Simulation summary

Lu₄Ti₂MgZnN₂ (space group I4/mmm) by PBEsol => bulk modulus K 109 GPa
LiSb3O4Cl2 (space group Amm2) by PBEsol => bulk modulus K 56 GPa